DFT results

* orthorhombic Ag2GeTe3 [Imm2]: PBEsol (remark: metallic, and in good metals electrons carry most of the heat; the lattice part leaves out scattering by electrons, so may be too high) lowest optical phonon at the zone centre (negative if imaginary) 25.60 cm⁻¹, mean lattice thermal conductivity at 300 K 1.476 W/(m K), mean lattice thermal conductivity at 300 K with a single isotope of each element 1.484 W/(m K)
* monoclinic C3MgN6Zn2 [C2/m]: PBEsol (remark: doubtful: it relaxed to a cell whose proportions differ from the given one's by over 8%) mean electron mass 0.78 m_e
* cubic IrV3 [Fm-3m]: M11-L density of states within about 0.2 eV of the Fermi level 0.527 states/eV per atom, mean Fermi velocity 2.618 10⁵ m/s
* monoclinic Ca4Mg4SSeTe6 [Pm]: PBEsol volume 33.0 Å³/atom
* monoclinic ordered HgS0.25Te0.75 [Cm]: Stillinger-Weber (force field) shear modulus (Hill average) 15.58 GPa, Young's modulus (Hill average) 42.07 GPa, Poisson's ratio (Hill average) 0.350, longitudinal speed of sound in a polycrystal 2.895 km/s, transverse speed of sound in a polycrystal 1.389 km/s, elastic Debye temperature 147.6 K
* In4AlAs3Sb2 [R3m]: PBEsol bulk modulus 51 GPa
* trigonal Br2ClRb3 [P-3m1], at the lattice parameters of Cs3ClBr2: HSE06 lowest optical phonon at the zone centre (negative if imaginary) 28.29 cm⁻¹
* Ga4P2AsSb [P3m1]: PBEsol lowest optical phonon at the zone centre (negative if imaginary) 40.29 cm⁻¹